DFT results

| compound | symmetry | system | functional | remark | result |
|---|---|---|---|---|---|
| α-Ga2O3:F (R-3c) with F_O on 4.17% of O sites, 2.6×10²¹ cm⁻³ | - | non-SOC calculation, ordered array of neutral impurities, host at its undoped r2SCAN lattice constants | DFT-r2SCAN | the same calculation in HSE06 missed its lab check | Fermi level above the valence band edge 5.187 eV; optical effective mass of the electrons 0.537 m_e; unscreened plasma energy 2.58 eV |
| wet-etch step in which aqueous F⁻ breaks the Si-Ge bond of the SiGe cluster model SiH2(GeH3)-GeH3 | - | associative pathway, 2 additional explicit waters, etchant concentration 1 mol/L | LC-ωPBE-D3(BJ)/SMD//B3LYP-D4 | this method missed its lab check | Gibbs energy of the product complex relative to the separated reactants (25 °C) -15.8 kJ/mol |
| β-Si3N4(10-10) with 4.5 NH2 and 4.5 NH per nm² | - | gain peak (mostly the twist of NH2 bonded to Hf and Si) in the infrared difference spectrum (after less before, reacting groups only, field normal to the surface, 20 cm-1 line width) of the step N-H* + HfCl4 → N-HfCl3* + HCl, 1.3 nm² cell | r²SCAN+rVV10 | not checked against measurements; the product may have lower forms | infrared intensity gained (per cell, as that of one line of the same height) 26 km/mol |
| CuAl2 | I4/mcm | Nb migration by the vacancy mechanism, on Al's site, paired with a vacancy of Al | DFT-r2SCAN | not checked against measurements | solute-vacancy binding energy (positive if they attract) 0.90 eV |